r²SCAN gives SrLaZnTl (space group P-1) a calculated band gap of 0.0 eV.
HSE06 predicts that Li8TaO6 (space group P-1) has a calculated band gap of 1.7 eV.
optB86b-vdW predicts that monoclinic Ru2Te2SeS (space group P21) has a volume of 19 Å³/atom.
r²SCAN gives trigonal Re3OsO (space group P-3m1) a calculated band gap of 0.0 eV.
r²SCAN gives Ta3SiC (space group Cmcm) a shear modulus of 134 GPa and a Young's modulus of 343 GPa.
HSE06 predicts that MgAs2O6 (space group P-31m) has an energy of formation of -1.7 eV/atom.
r²SCAN+rVV10 predicts that monoclinic Ge2As2Te5 (space group Cm) has a density of 6.23 g/cm³, an energy above competing phases of 22 meV/atom and a cohesive energy of 2.97 eV/atom. Measurements on Ge2As2Te5 (trigonal, P-3m1) find a density of 6.3 g/cm³ (X-ray density).
r²SCAN gives cubic Lu4GeAs3 (space group Pm-3m) a root-mean-square Fermi velocity of 6.67 10⁵ m/s.